1. fluorinated α-Al2O3(0001) with 10.2 F/nm², reaction Al* + 3 F* + 2 Zn(C2H5)2(g) → Al vacancy + AlF(C2H5)2(g) + 2 ZnF(C2H5)(g) at a top Al atom (originally bonded to 3 F and 3 O), reconstructed surface, 1.37 nm² cell: ωB97M-V//r²SCAN+rVV10 (remark: r2SCAN+rVV10 missed its lab check on which materials etch; the starting site has a lower form; the surface has many rebuilt forms, and lower ones may exist) overall reaction energy per atom removed 5.93 eV
2. chlorinated m-HfO2(-111) with 9.2 Cl/nm², reaction Hf* + 4 Cl* + 4 C2H6(g) → Hf vacancy + Hf(C2H5)4(g) + 4 HCl(g) at a top Hf atom (originally bonded to 4 O and 3 Cl), 1.31 nm² slab cell: rev-vdW-DF2//r²SCAN+rVV10 (remark: r2SCAN+rVV10 missed its lab check on which materials etch; includes the strain of a crowded layer; may include a rearrangement of the surface) overall reaction energy per atom removed 9.84 eV
3. (100)-oriented HfF4 surface, reaction Hf* + 4 F* + 3 Al(CH3)3(g) → Hf vacancy + HfF(CH3)3(g) + 3 AlF(CH3)2(g) at a top Hf atom (originally bonded to 6 F), 1.52 nm² slab cell: HSE06-D3(BJ)//r²SCAN+rVV10 (remark: r2SCAN+rVV10 missed its lab check on which materials etch) overall reaction energy per atom removed 3.96 eV
4. fluorinated rutile SnO2(110) (9.3 F/nm²), reaction Sn* + 4 F* + HCOOH(g) → Sn vacancy + SnF3(HCOO)(g) + HF(g) at a top Sn atom (originally bonded to 5 O and 1 F), 1.29 nm² slab cell: ωB97M-V//r²SCAN+rVV10 (remark: r2SCAN+rVV10 missed its lab check on which materials etch; sensitive to the slab's thickness) overall reaction energy per atom removed 5.80 eV
5. MgF2 (bulk) (P42/mnm), etch reaction MgF2(s) + H2(g) → MgHF(g) + HF(g): rev-vdW-DF2//r²SCAN+rVV10 (remark: only r2SCAN+rVV10 has a lab check's verdict) overall reaction energy per atom removed 5.41 eV
6. α-AlF3(01-12) at its fivefold site, reaction Al* + 3 F* + 3 SiBr4(g) → Al vacancy + AlBr3(g) + 3 SiFBr3(g) at a top Al atom (originally bonded to 5 F), 1.92 nm² cell: ωB97M-V//r²SCAN+rVV10 (remark: r2SCAN+rVV10 missed its lab check on which materials etch) overall reaction energy per atom removed 4.51 eV
7. SnF4 (bulk) (I4/mmm), etch reaction SnF4(s) + HCl(g) → SnF3Cl(g) + HF(g): HSE06-D3(BJ)//r²SCAN+rVV10 (remark: only r2SCAN+rVV10 has a lab check's verdict) overall reaction energy per atom removed 1.25 eV
8. β-ZrF4 (-111) surface, reaction Zr* + 4 F* + Al(CH3)3(g) → Zr vacancy + ZrF3(CH3)(g) + AlF(CH3)2(g) at a top Zr atom (originally bonded to 6 F), 1.80 nm² slab cell: RPBE//r²SCAN+rVV10 (remark: r2SCAN+rVV10 missed its lab check on which materials etch) overall reaction energy per atom removed 0.78 eV
9. fluorinated w-ZnO(10-10) (11.9 F/nm²), reaction Zn* + 2 F* + 2 Ga(NMe2)3(g) → Zn vacancy + Zn(NMe2)2(g) + 2 GaF(NMe2)2(g) at a top Zn atom (originally bonded to 4 F and 1 O), 1.34 nm² slab cell: r²SCAN+rVV10 (remark: this method missed its lab check on which materials etch; the last uptake includes an O atom's return to its site; the surface is metastable, as it has a lower form) overall reaction energy per atom removed 2.53 eV
10. β-Ga2O3(010) slab with a fluorinated surface holding 11.6 F per nm², reaction Ga* + 3 F* + CH3COOH(g) → Ga vacancy + GaF2(CH3COO)(g) + HF(g) at a top Ga atom (originally bonded to 3 F and 2 O), 1.37 nm² slab cell: rev-vdW-DF2//r²SCAN+rVV10 (remark: r2SCAN+rVV10 missed its lab check on which materials etch; the surface is metastable, as it has a lower form) overall reaction energy per atom removed 3.49 eV
11. fluorinated bixbyite In2O3(111), with 3.4 F per nm², reaction In* + 3 F* + 3 Si(CH3)3(OCH3)(g) → In vacancy + In(OCH3)3(g) + 3 SiF(CH3)3(g) at a top In atom (originally bonded to 3 O and 3 F), 1.78 nm² cell: rev-vdW-DF2//r²SCAN+rVV10 (remark: r2SCAN+rVV10 missed its lab check on which materials etch) overall reaction energy per atom removed 4.96 eV
12. δ-ZnCl2 (100) slab, reaction Zn* + 2 Cl* + 2 CH3CN(g) → Zn vacancy + ZnCl2(CH3CN)2(g) at a top Zn atom (originally bonded to 4 Cl), 1.82 nm² slab cell: r²SCAN+rVV10 (remark: not checked against measurements) overall reaction energy per atom removed 1.33 eV